Computed values

r2SCAN gives TiV2PtN in P4/mmm a Ti 3d projected DOS at the Fermi level (states/eV per Ti atom) of 0.30, a V 3d projected DOS at the Fermi level (states/eV per V atom) of 0.58, a Pt 5d projected DOS at the Fermi level (states/eV per Pt atom) of 0.21 and a N 2p projected DOS at the Fermi level (states/eV per N atom) of 0.021.
r2SCAN gives La3Pd4As4 in Immm a La 5d projected DOS at the Fermi level (states/eV per La atom) of 0.48, a La 4f projected DOS at the Fermi level (states/eV per La atom) of 0.062, a Pd 4d projected DOS at the Fermi level (states/eV per Pd atom) of 0.25, an As 4s projected DOS at the Fermi level (states/eV per As atom) of 0.014 and an As 4p projected DOS at the Fermi level (states/eV per As atom) of 0.23.
r2SCAN predicts that MgNi3Rh3P4 in P-6m2 has a Ni 3d projected DOS at the Fermi level (states/eV per Ni atom) of 0.42, a Rh 4d projected DOS at the Fermi level (states/eV per Rh atom) of 0.45 and a P 3p projected DOS at the Fermi level (states/eV per P atom) of 0.33.
r2SCAN gives Sr3Ca4Sn3N2 in Cmmm a Sr 4d projected DOS at the Fermi level (states/eV per Sr atom) of 0.12, a Ca 3d projected DOS at the Fermi level (states/eV per Ca atom) of 0.058, a Sn 5s projected DOS at the Fermi level (states/eV per Sn atom) of 0.036, a Sn 5p projected DOS at the Fermi level (states/eV per Sn atom) of 0.24 and a N 2p projected DOS at the Fermi level (states/eV per N atom) of 0.038.